{"compound": "Pt₂Cu₃Sn₄Sb₂", "space_group": "P-3m1", "method": "DFT (r2SCAN)", "density ρ [g/cm³]": 9.66, "crystal binding energy relative to isolated atoms [eV atom⁻¹]": 3.94, "DOS at the Fermi level [per eV per atom]": 0.372}
{"compound": "Ni₁₃Pd₄PtIn₆N₄", "space_group": "P4/mmm", "method": "DFT (r2SCAN)", "density ρ [g/cm³]": 10.07, "energy relative to competing phases [meV/atom]": 40, "crystal binding energy relative to isolated atoms [eV atom⁻¹]": 4.35, "DOS at the Fermi level [per eV per atom]": 0.47}
{"compound": "KBaHO", "space_group": "P4/nmm", "method": "DFT (r2SCAN)", "self-trapping energy of the hole polaron [eV]": 0.49, "depth of the hole polaron level [eV]": 1.72}
{"compound": "NiO₂ (nickel(IV) oxide)", "space_group": "Pnnm", "method": "r²SCAN+rVV10", "heat of formation [eV atom⁻¹]": -0.86}